DFT results

PbMnF<sub>6</sub> [R-3m] by r2SCAN+U → calculated density 6.14 g cm⁻³